Compound & Space group & Case & Method & Result & expt. \\
\hline
B20 NiSi & P213 & (001) surface, 11.2 Å film & r2SCAN+rVV10 & E_vac − E_F 4.8 eV & NiSi (Pnma): work function = 4.82 eV \\
vacancy-ordered double perovskite Rb₂SnCl₆ & No. 225 & (1 1 1) surface plane, 5.8 Å thin film & PET-OMAD-S (machine-learned potential) & E_surf 0.1 J m⁻² & - \\
Cd₂ZnSeTe₂ & No. 44 & (0 1 0) surface plane, 6.6 Å thin film & DFT (LDA) & ionization potential (IP) 5.4 eV & - \\
MnP-type PdGe & - & (0 0 1) surface plane, 9.3 Å thin film & DFT-PBEsol & mean density of states in a window of roughly ±0.2 eV centred on E_F 0.496 states/eV per atom & - \\
CdZnSSe & Pmm2 & Al substituting for Cd, 1 in 8 & PET-OMat-S (machine-learned potential) & substitution energy E_sub -0.3 eV & - \\
Na₂ZnHfO₄ & No. 12 & (0 1 0) surface plane, 7.8 Å thin film & DFT (r2SCAN) & average distance from each atom to its closest neighbor 2.076 angstrom; separation of the film's two opposite outermost atomic planes 6.699 angstrom; minimum atomic pair distance r_min 1.948 angstrom & - \\
MoSTe & No. 8 & 2D sheet, number of layers: 2 & PBE0@PBE & calculated min. direct gap 2.279 eV & - \\
TaRuO4 & Pmmm & - & DFT (r2SCAN) & formation enthalpy -2.1 eV per atom & - \\